First-principles data

HSE06-D3(BJ)//r2SCAN+rVV10 with a ωB97M-V cluster correction gives the etch step (*O)3SiF + HF(g) + HF(g) → (*O)2SiF2 + *OH + HF(g) (HF breaking the Si-O back bond, with a second HF as the proton's relay) on α-cristobalite SiO2(101) with 4.9 NH2 per nm² (supercell cross-section 1.63 nm²) (remark: not checked against measurements; a better way to the gas may need less; the surface is metastable, as it has a lower form) a desorption energy of the gas-phase product of 0.54 eV.